Calculated properties

Q: What does DFT (PBEsol) give for the band of the scissor of SiH2 bonded to Cl and Ge (one mode per cell) at the reacting site after the step SiH2Cl2(g) → SiH2Cl* + Cl* (at neighbouring atoms of two dimers in one row (bare Ge and bare Ge)) on otherwise H-covered Si(001)-2×1 (2.4 nm² cell) (remark: not checked against measurements; the product may have lower forms)?
A: The out-of-plane IR intensity per cell is 6.7 km/mol.

Q: What does rev-vdW-DF2 give for the band of the Hf-Cl stretch of Cl bonded to Hf (the lower in wavenumber of 2 such; one mode per cell) at the reacting site after the step O-HfCl3* + N2H4 → O-HfCl2(NHNH2)* + HCl (earlier: HfCl4 binds at O-H and loses Cl as HCl) on low-cristobalite SiO2(101) (single-silanol coverage: 4.9 nm⁻²) (supercell cross-section 1.6 nm²) (remark: not checked against measurements; the product may have lower forms; less sure, as it couples to atoms that were held)?
A: The out-of-plane IR intensity per cell is 4.9 km/mol.